First-principles data

r²SCAN gives Lu<sub>2</sub>NbO<sub>8</sub>Ta (space group P2) an energy at which optical absorption first reaches 10 per micrometre of 4.627 eV, a reflectance (589 nm) of 14.96 %, a n at 589 nm of 2.262, an extinction coefficient at 589 nm of 0.000, a n at 193 nm of 2.369 and an extinction coefficient at 193 nm of 0.957. PET-OMat-S (machine-learned potential) gives MoPdTiZr (space group P4mm) an E<sub>form</sub> of -0.4 eV/atom. PBEsol+DMFT predicts that ErCoC (space group P42/mmc) (+1.6% uniaxial strain along [100], other dimensions held) has a largest local d moment surviving at long times in the paramagnet of 0.664 Bohr magnetons, a largest instantaneous d-shell magnetic moment of 1.556 Bohr magnetons and a ratio of the quasiparticle effective mass to the band mass of 2.186. GGA-PBEsol gives cubic NaTaO3 (space group Pm-3m) a lowest zone-center optical phonon frequency (negative if imaginary) of -41.95 1/cm, an average ε<sub>∞</sub> of 5.277, a zero-frequency electronic refractive index (directional average) of 2.297 and a double refraction (n<sub>e</sub> − n<sub>o</sub>) of 0.000. MS-PBEl predicts that Hf<sub>2</sub>Se<sub>3</sub>Te<sub>3</sub>Ti (space group P3m1) has a n at 589 nm of 3.070, a n at 193 nm of 1.833 and an extinction coefficient at 193 nm of 1.724. HSE12s predicts that Sr2FeWO6 (space group Fm-3m) (spins alternating (111) planes) (remark: doubtful: the run may have ended in a false, metastable or unconverged electronic or spin state) has a magnetic moment per atom of 0.0 μB/atom. SCAN+rVV10 gives AlPd<sub>7</sub> (space group I4/mmm) (under biaxial strain of +1.6% in the (001) plane) an electronic density of states near the Fermi level (within about 0.2 eV) of 1.084 states/eV per atom. MACE-MPA-0 (machine-learned potential) gives Ag<sub>2</sub>CrPt<sub>9</sub> (space group P4/mmm) (remark: without LO-TO splitting) a highest-frequency Γ mode without LO–TO splitting of 202 1/cm. TASK predicts that C<sub>10</sub>H<sub>8</sub>Br<sub>2</sub>Cl<sub>2</sub>N<sub>2</sub>Pd (space group P-1) (P = 1 GPa) (remark: doubtful) has a hole effective mass m<sub>h</sub>* harmonically averaged over directions of 5.766 m₀. r²SCAN predicts that Cd<sub>7</sub>PbS<sub>7</sub>Se (space group R3m) has a cell volume per atom of 27 A^3/atom. r2SCAN+D3(BJ)+SOC gives In2W3O12 (space group Pbcn) a calculated band gap E<sub>g</sub> of 5.1 eV. HLE16 predicts that F<sub>6</sub>GeZr (space group Cmme) (remark: doubtful) has an average electron effective mass of 9.03 m₀. PET-MAD-S 1.6 (machine-learned potential) gives K4Na2AsBi (space group P-6m2) (remark: without LO-TO splitting) a highest-frequency Γ mode without LO–TO splitting of 168 1/cm. HISS predicts that Al<sub>3</sub>InLa<sub>4</sub>Zn<sub>4</sub> (space group Pm) has a calculated band gap E<sub>g</sub> of 0.0 eV. r²SCAN gives Ni<sub>2</sub>Rh<sub>3</sub> (space group R-3m) a unit-cell edge length a of 2.642 angstrom, a lattice parameter c of 31.60 angstrom, a mass density of 11.11 g/cm^3 and a mean distance to the closest neighbouring atom of 2.542 angstrom. MACE-MPA-0 (machine-learned potential) predicts that NiPdSi (space group P4/nmm) has an E<sub>form</sub> of -0.5 eV/atom.